Computed values

| Crystal | Symmetry | System | Theory | Result |
|---|---|---|---|---|
| rubidium tetrabromozincate | P2_1/m | - | HSE06 hybrid DFT | calculated smallest valence-to-conduction band separation at the same k-point 4.91 eV; calculated band gap with SOC 4.82 eV |
| Cs2PbGe | I-42d | temperature: 300 | r2SCAN meta-GGA | LTC in the direction of easiest heat flow at 300 K from the phonon Boltzmann equation at the r2SCAN level 0.20 W/m·K; average LTC at 300 K excluding isotope scattering, from r2SCAN Boltzmann transport calculations 0.19 W/m·K; 4-phonon to total scattering rate ratio for heat-carrying modes (phonon BTE, r2SCAN, 300 K) 9.0 %; Λ50 at 300 K (phonon BTE, r2SCAN) 13.7 nm; r2SCAN phonon thermal conductivity in the a direction at 300 K from Boltzmann transport theory 0.20 W/m·K; phonon thermal conductivity along b at 300 K from r²SCAN Boltzmann transport calculations 0.20 W/m·K |